{"formula": "ZrO₂(1̄11) (monoclinic, hydroxylated, bridging OH at 4.5 nm⁻²)", "case": "surface Zr atom (bonded to 6 O, and to C of the adsorbate; 1.6 Å below the adsorbate-free surface's top heavy atom) beside intact adsorbed Ru(EtCp)2, coverage = 0.75/nm2", "xc": "PBEsol ΔSCF on r2SCAN+rVV10 geometries", "remark": "its lab check passed, but had no case like this; its calibration, in a metal, may not carry over; less sure for a transition metal in a compound", "Zr 3d5/2 binding energy (referenced to the vacuum level of the adsorbate-free surface, calibrated to one measured line) [eV]": 185.56}
{"formula": "β-Si3N4(0001) with 6.0 NH2 and 6.0 NH per nm²", "case": "Zr atom (in C9H24N3Zr; bonded to 3 N, and to 2 N of the surface) of the adsorbed product of the step N-H* + Zr(NEtMe)4 → N-Zr(NEtMe)3* + HNEtMe, coverage 0.67 per nm²", "xc": "PBEsol ΔSCF on r2SCAN+rVV10 geometries", "remark": "its lab check passed, but had no case like this; its calibration, in a metal, may not carry over; the product may have lower forms; less sure for a transition metal in a compound", "Zr 3d5/2 binding energy (referenced to the vacuum level of the adsorbate-free surface, calibrated to one measured line) [eV]": 183.98}
{"formula": "hydroxylated (1̄11) surface of monoclinic HfO₂ with 2.3 terminal and 2.3 bridging OH groups per nm²", "case": "Zr atom (in C7H12NOZr; bonded to O, N and 5 C, and to 2 O of the surface) of the adsorbed product of the step O-Zr(C5H5)(NMe2)2* + H2O → O-Zr(C5H5)(NMe2)(OH)* + HNMe2 (earlier: ZrCp(NMe2)3 binds at O-H and loses NMe2 as HNMe2), coverage = 0.76/nm2", "xc": "HSE06 ΔSCF on r2SCAN+rVV10 geometries", "remark": "its lab check passed, but had no case like this; its calibration, in a metal, may not carry over; the product may have lower forms; less sure for a transition metal in a compound", "Zr 3d5/2 binding energy (referenced to the vacuum level of the adsorbate-free surface, calibrated to one measured line) [eV]": 186.30}
{"formula": "clean (100) surface of TiN", "case": "Zr atom (in C9H17N2Zr; bonded to 2 N and 5 C, and to N of the surface) of the adsorbed product of the step ZrCp(NMe2)3 → Zr(C5H5)(NMe2)2* + NMe2*, coverage = 0.86/nm2", "xc": "PBEsol ΔSCF on r2SCAN+rVV10 geometries", "remark": "its lab check passed, but had no case like this; the program warned about the relaxation's electronic state; its calibration, in a metal, may not carry over; the product may have lower forms; less sure for a transition metal in a compound", "Zr 3d5/2 BE (vs. EF, one-point calibration to experiment) [eV]": 179.88}